formula, space group, method, remark, formation energy from the elements [eV per atom]
BeHg3S2Te2, R3m, DFT (r2SCAN), -, -0.28
sodium gold cobalt oxide Na2AuCoO4, Cm, DFT (r2SCAN), -, -1.16
potassium thallium indium iodide K3TlIn2I6, Cm, SevenNet-l3i5 (machine-learned potential), -, -1.10
Sc3Zr3Ru3Cu2Pt, Imm2, DFT-PBEsol, -, -0.55
rhodium palladium platinum oxide Rh3PdPt2O6, C2/m, DFT (r2SCAN), -, -0.72
ZrAuAl intermetallic, F-43m, DFT-PBEsol, -, -0.59
Cs4InF5, I4, r2SCAN-L, -, -2.56
LiLuSiCO6, R3, DFT (r2SCAN), -, -2.53
tantalum niobium vanadium nitride TaNbVN3, P3, PET-OMat-S (machine-learned potential), -, -1.03
KHBr2, C2/c, r2SCAN+D3(BJ)-ATM, -, -1.25
Hg2C2P3N, P2_1, hybrid DFT (HSE06), doubtful: it includes the strain energy of another functional's geometry, 0.49
LaAuZn2Sn intermetallic, Imm2, DFT (r2SCAN), -, -0.57